monolayer of In2Se3 based on the α-In2Se3 structure, at +1% biaxial strain, in a form with sixfold metals and the middle anion off-centre, on the polar form's lattice
functional: LDA
remark: not checked against measurements
energy relative to the polar form: 7.87 meV per 5-atom cell

monolayer GaInS2Se in the α-In2Se3 structure (bottom to top: S-Ga-Se-In-S), polar form = fourfold metal below, reversed form = fourfold metal above, evaluated at the polar form's lattice
functional: HSE06 on r2SCAN+rVV10 geometries
remark: not checked against measurements
energy relative to the polar form: 380.80 meV per 5-atom cell
change in electrostatic potential from the vacuum below to the vacuum above: 1.307 V

monolayer AlInSSe2 in the α-In2Se3 structure (bottom to top: Se-Al-S-In-Se), a polar AbBaC stacking with its lattice relaxed independently, compared with the polar form whose tetrahedral metal is at the bottom
functional: PBEsol
remark: not checked against measurements
energy relative to the polar form: 3.29 meV per 5-atom cell

an α-In2Se3-type monolayer of GaInS3 (S-Ga-S-In-S from the bottom), the polar form is the one with its fourfold metal below, in a form with sixfold metals and the middle anion centred (AbCaB), on its own relaxed lattice
functional: PBEsol
remark: not checked against measurements
energy relative to the polar form: 360.73 meV per 5-atom cell